How well do first-principles methods describe Er5Si3 (P63/mcm)?

### Density
| source | value | notes |
|---|---|---|
| lab | 8.267 g/cm³ | X-ray |
| r²SCAN+rVV10 | 8.22 g/cm³ | calculated |
| r²SCAN | 8.12 g/cm³ | calculated |